First-principles data

Formula; Symmetry; System; experiment; Method; Remark; Work function [eV]
NiRu; P4/mmm, No. 123; (110) surface plane, 10.9 Å film; -; r2SCAN+rVV10; -; 4.97
L12 ScIn3; -; (111) surface plane, 5.1 Å film; -; DFT (PBE); -; 3.77
Pd2Au3; C2/m, No. 12; (100) surface plane, 4.0 Å film; -; rev-vdW-DF2; -; 5.37
antifluorite Be2B; Fm-3m, No. 225; (111) surface plane, 10.6 Å film; -; DFT (PBEsol); -; 4.57
Te; -; (0001) film, about 8 Å thick, with Se for the outermost Te; -; DFT (PBEsol); -; 5.07
WReSe4; Cm, No. 8; two-dimensional structure, 2 layers; -; PBE+rVV10L; -; 4.15
NiCuSe2S2; P2/m, No. 10; (110) surface plane, 8.7 Å film; -; DFT (PBEsol); -; 4.97
alpha-Cr; -; (001) surface plane, 9.8 Å film; Cr (α, bcc, Im-3m): work function 4.5 eV; vdW-DF2; doubtful; 3.51
Cu2TlSe2; I4/mmm, No. 139; (101) surface plane, 3.7 Å film; -; r2SCAN meta-GGA; -; 5.23
C; -; two-dimensional structure; -; DFT (PBE); -; 4.22
CaN2; -; (100)-oriented film, about 9 Å thick, with Sr for the outermost Ca; -; DFT (PBE); -; 2.19
MoN; P63/mmc; (10-10) surface, 12.3 Å film; MoN (phase not stated): work function 5.33 eV (capacitor top electrode material); DFT (PBEsol); -; 4.85
CuCrS2; R3m, No. 160; (11-20) surface plane, 3.5 Å film; -; DFT (PBEsol); -; 4.82
Sc; -; (111)-oriented film, about 8 Å thick, with Zr for the outermost Sc; -; DFT (PBEsol); -; 4.30
Ti3MoN2; Imm2; (010) surface, 6.2 Å film; -; r2SCAN meta-GGA; -; 3.50
Ti2SiGe; C2/m, No. 12; (100) surface plane, 6.5 Å film; -; DFT (PBEsol); -; 3.71